First-principles data

At the r²SCAN, of the electrons alone, at long wavelengths level, Sc3InO6 in R3, rhombohedral shows a birefringence Δn of 0.069 and a RI of 2.086.
According to r²SCAN, of the electrons alone, at long wavelengths, yttrium orthoaluminate in Pbcm, orthorhombic has a birefringence Δn of 0.030 and a RI of 1.975. In experiments on YAlO3 (Pnma), the size of the birefringence is 0.017 (single crystal, at 589 nm). In experiments on YAlO3 (orthorhombic, Pnma), the refractive index is 1.938 (single crystal, at 589 nm, birefringent).
At the HSE06, of the electrons alone, at long wavelengths level, NdTbGaAlO6 in P-1 shows a birefringence Δn of 0.032 and a RI of 1.997.
At the r²SCAN, of the electrons alone, at long wavelengths level, BiAlO3 in R-3, rhombohedral shows a birefringence Δn of 0.061 and a RI of 1.948.
At the HSE06, of the electrons alone, at long wavelengths level, SrAlTaO5 in C2/c, monoclinic shows a birefringence Δn of 0.053 and a RI of 1.861.
At the r²SCAN, of the electrons alone, at long wavelengths level, orthorhombic perovskite scandium aluminate shows a birefringence Δn of 0.058 and a RI of 2.028.
According to r²SCAN, of the electrons alone, at long wavelengths, Zr3GeO8 in P-43m has a birefringence Δn of 0.000 and a RI of 2.202.
According to r²SCAN, of the electrons alone, at long wavelengths, orthorhombic lanthanum tantalate has a birefringence Δn of 0.068 and a RI of 2.166.
At the r²SCAN, of the electrons alone, at long wavelengths level, scandium tantalate in I41md, tetragonal shows a birefringence Δn of 0.079 and a RI of 2.186.
At the PBEsol, on the structure from r²SCAN, of the electrons alone, at long wavelengths level, Ca2GdTaO6 double perovskite shows a birefringence Δn of 0.037 and a RI of 2.145.
At the r²SCAN, of the electrons alone, at long wavelengths level, Ca2ErTaO6 in Pc shows a birefringence Δn of 0.053 and a RI of 1.988.
According to HSE06, of the electrons alone, at long wavelengths, monazite-type LaAsO4 in P21/c has a birefringence Δn of 0.056 and a RI of 1.839.
At the r²SCAN, of the electrons alone, at long wavelengths level, Sr5LaAlHf3Ge2O18 in C2, monoclinic shows a birefringence Δn of 0.017 and a RI of 2.018.
At the r²SCAN, of the electrons alone, at long wavelengths level, Sc2HfO5 in Cmcm, orthorhombic shows a birefringence Δn of 0.040 and a RI of 1.970.
At the r²SCAN, of the electrons alone, at long wavelengths level, La2WO6 in P212121, orthorhombic shows a birefringence Δn of 0.066 and a RI of 2.071.
According to r²SCAN+U, of the electrons alone, at long wavelengths, La2MoO6 in C2/c, monoclinic has a birefringence Δn of 0.072 and a RI of 2.089.
According to HSE06, of the electrons alone, at long wavelengths, GaTaO4 in C2/m has a birefringence Δn of 0.065 and a RI of 1.935.
At the r²SCAN, of the electrons alone, at long wavelengths level, pyrochlore yttrium zirconate shows a birefringence Δn of 0.000 and a RI of 2.090.
At the r²SCAN, of the electrons alone, at long wavelengths level, Al2O2(TeO3) in P-1, triclinic shows a birefringence Δn of 0.061 and a RI of 1.923.
According to r²SCAN, of the electrons alone, at long wavelengths, Hf3SnO8 in P2/c, monoclinic has a birefringence Δn of 0.062 and a RI of 2.075.
According to r²SCAN, of the electrons alone, at long wavelengths, Sr2BiScO6 in P21/c, monoclinic has a birefringence Δn of 0.009 and a RI of 2.102.
According to r²SCAN, of the electrons alone, at long wavelengths, Mg2Hf5O12 in P1, triclinic has a birefringence Δn of 0.039 and a RI of 2.032.
At the r²SCAN, of the electrons alone, at long wavelengths level, ordered Hf0.5Zr0.5O2 in P21/c, monoclinic shows a birefringence Δn of 0.059 and a RI of 2.216.
At the r²SCAN, of the electrons alone, at long wavelengths level, YHfTaO6 in P21/c, monoclinic shows a birefringence Δn of 0.055 and a RI of 2.077.
According to r²SCAN, of the electrons alone, at long wavelengths, BaSr5V2O8(AsO4)2 in P-1, triclinic has a birefringence Δn of 0.008 and a RI of 1.839.
According to r²SCAN, of the electrons alone, at long wavelengths, Sc2TiO5 in C2/c, monoclinic has a birefringence Δn of 0.099 and a RI of 2.230.
According to r²SCAN, of the electrons alone, at long wavelengths, BaPaTaO6 in Pna21 has a birefringence Δn of 0.100 and a RI of 2.093.
According to r²SCAN, of the electrons alone, at long wavelengths, Pb2ZnSi2O7 in P-421m has a birefringence Δn of 0.039 and a RI of 1.933.
At the HSE06, of the electrons alone, at long wavelengths level, celestine (SrSO4) in Pnma shows a birefringence Δn of 0.009 and a RI of 1.608. When it is measured, the size of the birefringence is 0.009 (celestite, single crystal, at 589 nm) and the refractive index is 1.622 (celestine).
According to r²SCAN+U, of the electrons alone, at long wavelengths, BaMoO4 in Pnma has a birefringence Δn of 0.014 and a RI of 1.804.
According to HSE06, of the electrons alone, at long wavelengths, Gd2MgZrO6 in P21/c, monoclinic has a birefringence Δn of 0.055 and a RI of 2.001.
At the r²SCAN, of the electrons alone, at long wavelengths level, Sr2HfZrO6 in P21/c shows a birefringence Δn of 0.009 and a RI of 2.040.